First-principles data

compound & system & theory & remark & calculated energy band gap (counting any defect levels) [eV] \\
\hline
charge-compensated Sc-doped tetragonal Hf0.5Zr0.5O2 (P42/nmc) with Sc on 6.25% of cation sites and vacancies on 1.56% of O sites & stress-free, one quasi-random Hf15Zr15Sc2O63 cell & hybrid DFT (HSE06) & not checked against measurements & 5.70 \\